| crystal | symmetry | case | method | conduction-band effective mass [m_0] | measured |
|---|---|---|---|---|---|
| 3C-GaP | - | -2.25% biaxial strain in (001), no Poisson relaxation | r2SCAN | 0.31 | unstrained GaP (zincblende, F-43m): electron mass 0.35 m_e (X minimum) |
| Cd2STe | P-4m2 | - | r²SCAN+rVV10 | 0.11 | - |
| hexagonal LiO | - | - | GLLB-SC | 0.98 | - |
| diamond (C) | - | ε = +1.6% along [001], all other strain components zero | GLLB-SC | 0.39 | unstrained C (diamond, Fd-3m): electron mass 0.386 m_e (single crystal, conductivity, time-resolved cyclotron resonance) |